According to ωB97M-V/SMD//B3LYP-D4, the aqueous cleavage of the Si-O bond of SiH-O at a corner of the cage Si4O6, whose other corners bear H (a cluster model of hydrogen silsesquioxane) by H3PO4 (3 extra explicit H2O, [etchant] = 1 M, associative pathway) (remark: this method missed its lab check) has an electronic energy of the intermediate relative to the separated reactants (adduct) of -36.9 kJ/mol.